Task: estimate the RPBE ΔSCF on r2SCAN+rVV10 geometries result for an N atom (bonded to 2 C) of gaseous N,N'-dimethylacetamidine (HMe-amd) (one molecule in free space).
Answer: nitrogen 1s ionisation energy referred to the vacuum level and calibrated against one measured line 403.03 eV and N 1s BE shift from N with 3 bonded H neighbors in NH3 vapor -2.49 eV

Task: estimate the RPBE ΔSCF on r2SCAN+rVV10 geometries result for an N atom (bonded to H and 2 C, and to Ir of the surface) of intact adsorbed pyrrole on uncovered (111) face of iridium (adsorption density 0.98 nm⁻²) (remark: its lab check passed, but had no case like this).
Answer: N 1s BE (vs. EF, one-point calibration to experiment) 400.30 eV

Q: What does PBEsol ΔSCF on r2SCAN+rVV10 geometries give for an N atom (in C6H20AlN3; bonded to H, 2 C and Al) of reacted Al(NMe2)3 (turned into C6H20AlN3 (with H2 from the slab, on O)) on amorphous SiO2 with a surface OH density of 4.1 nm⁻² (adsorption density 0.69 nm⁻²) (remark: its lab check passed, but had no case like this; one small patch, and a learned potential made the glass; the surface is metastable, as it has a lower form; other products may be lower)?
A: The N 1s core ionization energy (relative to the vacuum level of the surface with no adsorbate, calibrated using one experimental peak) is 406.70 eV.

Q: What does HSE06 ΔSCF on r2SCAN+rVV10 geometries give for a surface N atom (bonded to H and 2 Si, and to Ru of the adsorbate; donating an H bond to N; 2.0 Å below the adsorbate-free surface's top heavy atom) beside intact adsorbed RuO4 on non-crystalline Si3N4 functionalized with NH2 at 4.3 groups/nm² and NH at 4.3 groups/nm² (adsorption density 0.86 nm⁻²) (remark: its lab check passed, but had no case like this; one small patch, and a learned potential made the glass; the surface is metastable, as it has a lower form; a bond of the surface opens)?
A: The N 1s core ionization energy (relative to the vacuum level of the surface with no adsorbate, calibrated using one experimental peak) is 402.06 eV and the binding energy offset of the nitrogen 1s photoemission peak from the substrate's own peak is 0.99 eV.

Q: What does PBEsol ΔSCF on r2SCAN+rVV10 geometries give for an N atom (in a molecule with no bond to the surface; bonded to 2 H and C; accepting an H bond from O) of intact adsorbed aniline on hydroxylated α-Al2O3(0001) (15.3 bridging OH/nm²) (adsorption density 0.73 nm⁻²)?
A: The N 1s core ionization energy (relative to the vacuum level of the surface with no adsorbate, calibrated using one experimental peak) is 404.78 eV.

Q: What does PBEsol ΔSCF on r2SCAN+rVV10 geometries give for an N atom (in C2H6N; bonded to 2 C, and to 2 Ru of the surface) of the adsorbed product of the step Ta(NMe2)5 → Ta(NMe2)4* + NMe2* on uncovered (0001) face of ruthenium (adsorption density 0.99 nm⁻²) (remark: its lab check passed, but had no case like this; the product may have lower forms)?
A: The N 1s BE (vs. EF, one-point calibration to experiment) is 398.80 eV.

Q: What does HSE06 ΔSCF on r2SCAN+rVV10 geometries give for an N atom (bonded to 2 C and In, and to In of the surface) of intact adsorbed In(NMe2)3 on bare amorphous InGaZnO4 (coverage 0.86 per nm²) (remark: its lab check passed, but had no case like this; one small patch, and a learned potential made the glass)?
A: The N 1s core ionization energy (relative to the vacuum level of the surface with no adsorbate, calibrated using one experimental peak) is 404.24 eV.

Task: estimate the RPBE ΔSCF on r2SCAN+rVV10 geometries result for an N atom (in C6H18N3Si; bonded to 2 C and Si, and to Rh of the surface; one of 2 alike) of reacted SiH(NMe2)3 (split into C6H18N3Si (on Rh) and H (on Rh)) on uncovered (111) face of rhodium (adsorption density 1.01 nm⁻²) (remark: its lab check passed, but had no case like this; other products may be lower).
Answer: N 1s BE (vs. EF, one-point calibration to experiment) 398.98 eV

Task: estimate the HSE06 ΔSCF on r2SCAN+rVV10 geometries result for an N atom (bonded to 2 C and Si, and to Si of the surface; one of 2 alike) of intact adsorbed SiH(NMe2)3 on bare Si(100) p(2×2) surface with tilted dimers (adsorption density 0.85 nm⁻²) (remark: its lab check passed, but had no case like this; at best metastable, as a reacted form is lower).
Answer: N 1s core ionization energy (relative to the vacuum level of the surface with no adsorbate, calibrated using one experimental peak) 406.00 eV

Task: estimate the PBEsol ΔSCF on r2SCAN+rVV10 geometries result for an N atom (bonded to 2 C and Hf, and to Mo of the surface; one of 3 alike) of intact adsorbed HfCp(NMe2)3 on bare Mo(110) (coverage 0.89 per nm²) (remark: its lab check passed, but had no case like this).
Answer: N 1s BE (vs. EF, one-point calibration to experiment) 399.05 eV

Task: estimate the r2SCAN ΔSCF on r2SCAN+rVV10 geometries result for an N atom (bonded to 2 C and Zr; N-C 1.43 Å, N-Zr 2.08 Å) of intact adsorbed Zr(NMe2)4 on bare RuAl(110) (coverage 1.00 per nm²) (remark: its lab check passed, but had no case like this).
Answer: N 1s BE (vs. EF, one-point calibration to experiment) 398.03 eV

Q: What does RPBE ΔSCF on r2SCAN+rVV10 geometries give for an N atom (bonded to H and 2 C, and to Si of the surface) of intact adsorbed HNEt2 on bare, unpassivated NiSi(010) (space group No. 62, Pnma setting, b shortest) (adsorption density 0.89 nm⁻²) (remark: its lab check passed, but had no case like this; the thin slab distorts; the surface is metastable, as it has a lower form)?
A: The N 1s BE (vs. EF, one-point calibration to experiment) is 400.69 eV.

Task: estimate the PBEsol ΔSCF on r2SCAN+rVV10 geometries result for a surface N atom (bonded to H and 3 Ti; level with the surface's top heavy atom; one of 12 alike) of TiN(111), with a full layer of NH in the places of the next N (remark: its lab check passed, but had no case like this; an idealized termination).
Answer: N 1s BE (vs. EF, one-point calibration to experiment) 396.66 eV and binding energy offset of the nitrogen 1s photoemission peak from the substrate's own peak -0.77 eV

Task: estimate the HSE06 ΔSCF on r2SCAN+rVV10 geometries result for a surface N atom (bonded to 2 H and Al, and to Al of the adsorbate; donating 2 H bonds to N; level with the adsorbate-free surface's top heavy atom) beside the adsorbed product of the step N-AlMe(OiPr)* + NH3 → N-Al(NH2)(OiPr)* + CH4 (earlier: AlMe2(OiPr) monomer binds at N-H and loses Me as CH4) on (NH2 + H)/AlN(10-10) (one Al-NH2 bond per top Al, one N-H bond per top N) (adsorption density 1.08 nm⁻²) (remark: its lab check passed, but had no case like this; the product may have lower forms).
Answer: N 1s core ionization energy (relative to the vacuum level of the surface with no adsorbate, calibrated using one experimental peak) 402.78 eV and binding energy offset of the nitrogen 1s photoemission peak from the substrate's own peak 1.84 eV

Task: estimate the r2SCAN ΔSCF on r2SCAN+rVV10 geometries result for an N atom (bonded to H, C and N, and to Ti of the surface) of intact adsorbed benzotriazole on clean C54-TiSi2(001) (adsorption density 0.64 nm⁻²) (remark: its lab check passed, but had no case like this; the thin slab distorts; the surface is metastable, as it has a lower form).
Answer: N 1s BE (vs. EF, one-point calibration to experiment) 400.71 eV

Task: estimate the PBEsol ΔSCF on r2SCAN+rVV10 geometries result for an N atom (bonded to H and 2 C, and to Cu of the surface) of intact adsorbed HNMe2 on uncovered (111) face of copper (adsorption density 1.14 nm⁻²) (remark: its lab check passed, but had no case like this).
Answer: N 1s BE (vs. EF, one-point calibration to experiment) 399.88 eV

Q: What does r2SCAN ΔSCF on r2SCAN+rVV10 geometries give for an N atom (bonded to 2 C and Hf, and to W of the surface; one of 3 alike) of intact adsorbed HfCp(NMe2)3 on uncovered (110) face of tungsten (adsorption density 0.88 nm⁻²) (remark: its lab check passed, but had no case like this)?
A: The N 1s BE (vs. EF, one-point calibration to experiment) is 398.89 eV.

Task: estimate the PBEsol ΔSCF on r2SCAN+rVV10 geometries result for an N atom (in N2; bonded to N) of reacted N2O (split into N2 (on Co) and O (on Co)) on uncovered (0001) face of cobalt (adsorption density 1.19 nm⁻²) (remark: other products may be lower).
Answer: N 1s BE (vs. EF, one-point calibration to experiment) 398.90 eV

Task: estimate the PBEsol ΔSCF on r2SCAN geometries result for an N atom (bonded to 5 Ti at 2.06 to 2.15 Å and 1 Y at 2.87 Å; bonded to the added Y; in the electrode's outer plane) at Y on Hf's site (2.8 Å into the monoclinic HfO2(010) from the electrode's outer plane) in a stack of monoclinic HfO2(010) between TiN(001) electrodes (remark: atoms' shifts narrowly missed their lab check; one small model of the interface; the stack has a lower, rebuilt form).
Answer: N 1s BE (vs. EF, calibrated to one measured line) 397.04 eV, N 1s core-level shift relative to the mean binding energy inside the defect-free electrode -0.22 eV, initial-state part of ΔEB(N 1s) w.r.t. the mean EB of interior electrode sites with the defect absent -0.19 eV and N 1s CLS, final-state part (ref. electrode interior mean, no defect) -0.03 eV

Task: estimate the r2SCAN ΔSCF on r2SCAN+rVV10 geometries result for an N atom (in C2H6N; bonded to 2 C, and to 2 Al of the surface) of the adsorbed product of the step SiMe3* → SiMe2* + Me* (earlier: SiMe3(NMe2) dissociates at its bond to NMe2) on uncovered (111) face of aluminum (adsorption density 0.91 nm⁻²) (remark: its lab check passed, but had no case like this; the product may have lower forms).
Answer: N 1s BE (vs. EF, one-point calibration to experiment) 398.85 eV

Q: What does HSE06 ΔSCF on r2SCAN+rVV10 geometries give for an N atom (bonded to H and 2 C) of intact adsorbed imidazole on monoclinic HfO2(-111) hydroxylated to 2.3 bridged and 2.3 terminal OH groups/nm² (adsorption density 0.76 nm⁻²) (remark: its lab check passed, but had no case like this)?
A: The N 1s core ionization energy (relative to the vacuum level of the surface with no adsorbate, calibrated using one experimental peak) is 407.14 eV.

Q: What does HSE06 ΔSCF give for the mean line of the regular N atoms inside the amorphous Si3N4 in a stack of Si3N4 on (111)-oriented Si (remark: one small model of the interface)?
A: The binding energy of the nitrogen 1s core level with respect to the top of the silicon valence band, calibrated on one measured line is 397.21 eV.

Task: estimate the HSE06 ΔSCF result for an added N atom (bonded to 1 Al at 1.78 Å, 1 Ga at 1.89 Å and 1 In at 2.12 Å; 0.1 Å into the amorphous InGaZnO4 from the interface) at an O vacancy with added N (charge -1; 0.1 Å into the amorphous InGaZnO4 from the interface) in a stack of a-Al2O3/a-InGaZnO4 stack (remark: atoms' shifts narrowly missed their lab check; one small model of the interface; includes a wider rearrangement of the stack).
Answer: XPS binding energy of N 1s from the valence-band edge of amorphous InGaZnO4, with single-line calibration to experiment 393.01 eV

Q: What does r2SCAN ΔSCF on r2SCAN+rVV10 geometries give for an N atom (bonded to 2 H and C, and to Al of the surface) of intact adsorbed tBuNH2 on pristine NiAl (110) facet (adsorption density 1.08 nm⁻²) (remark: its lab check passed, but had no case like this)?
A: The N 1s BE (vs. EF, one-point calibration to experiment) is 399.86 eV.